compound; case; functional; remark; result
polar orthorhombic (Pca21) HfO2; (111) film at -3% biaxial strain, single domain, axis 1 the long one and 3 along the polarization as counted from fluorite; DFT-PBEsol; not checked against measurements; "elastic constant C11 460 GPa; elastic constant C22 422 GPa; elastic constant C33 391 GPa; elastic constant C23 146 GPa; elastic constant C13 153 GPa; elastic constant C12 199 GPa"
CH3CH2CHC/Co(0001); -; rev-vdW-DF2; this method missed its lab check; formation energy (against CH4(g) and H2(g)) 2.96 eV
Hf–O bond cleavage in Hf(OH)3-OHf(OH)3 (a cluster model of HfO2) by HF2⁻ in aqueous solution; 3 further explicit waters, etchant at 1 mol/L, a path on which the metal first binds the new group; ωB97M-V/SMD//B3LYP-D4; "this method missed its lab check; the metal has fewer neighbors than in many solids, so may react far more easily than its film; the metal may hold too few waters; ωB97M-V's barriers on metals are below measured ones; forms with a further bridge, which can be much lower, were left out"; "Gibbs energy barrier at 25 °C (largest rise from the reactants or any minimum reached first) 48.3 kJ/mol; log10 of the Eyring rate per bond in s⁻¹ (25 °C, 1 mol/L of etchant) 4.3"
the gas-phase dissociation IrH2F2⁺ (rearranged) → IrH2F + F⁺; -; ωB97M-V//ωB97X-D3(BJ); not checked against measurements; dissociation energy at 0 K 12.14 eV
gas-phase reaction Al(Me-amd)3 + H2O → Al(OH)(Me-amd)2 + HMe-amd; Me-amd: N,N'-dimethylacetamidinato; transition-state theory on ωB97M-V//PBE0-D3(BJ); "not checked against measurements; the saddle lies below the separated products; the reactants first form a complex; the barrier from the reactants' complex may be much higher"; "log10 of the rate per molecule in s⁻¹ under 100 Pa of the co-reactant (200 °C) 2.3; log10 of the rate per molecule in s⁻¹ under 100 Pa of the co-reactant (300 °C) 2.0; log10 of the rate per molecule in s⁻¹ under 100 Pa of the co-reactant (400 °C) 1.8"
reaction Mo(PhEt)2* + O* → Mo(PhEt)* + cyclo[C(CH2CH3)(O)CHCHCHCHCH]* on Mo(321); PhEt: ethylbenzene; rev-vdW-DF2; "close to its periodic image, so may depend on the cell's size; the saddle is only one stage's, and another may be higher; DFT didn't follow the whole path"; "Mo-C distance in the transition state (breaking bond) 3.71 Å; C-O distance in the transition state (forming bond) 1.46 Å; magnitude of the transition state's imaginary frequency (rigid slab) 39 cm-1; net Bader charge on the adsorbate in the transition state -2.01 e; zero-point correction to the forward barrier 0.02 eV"
Al2O3 on GaSb(001) with Ga termination; "Al atom (bonded to 4 O at 1.72 to 1.81 Å; 5.8 Å into the amorphous Al2O3 from the interface) in a stack"; r²SCAN ΔSCF on HSE06 geometries; "atoms' shifts narrowly missed their lab check; one small model of the interface; the frozen core made Al's shifts 12% off in test molecules"; core-level Al 2p binding-energy shift (relative to the mean line inside the amorphous Al2O3) -0.07 eV
dried amorphous SiO2, with strained, exposed Si and 1.4 free OH per nm²; reaction B2H6 → B2H5* + H* (in which further bonds part too, opening one of the surface's Si-O bonds), 1.45 nm² cell, gas at 10 Pa; transition-state theory on HSE06-D3(BJ)//r²SCAN+rVV10; "r2SCAN+rVV10 missed its lab check on sticking probabilities; one patch of a glass that a learned potential made; the slab has a lower form"; "Arrhenius activation energy of the reaction from the adsorbed state (250 °C) 0.58 eV; log10 of the rate constant of the reaction from the adsorbed state in s⁻¹ (250 °C) 5.6; log10 of the forward rate per site in s⁻¹, ignoring the reverse reaction (250 °C) -0.9"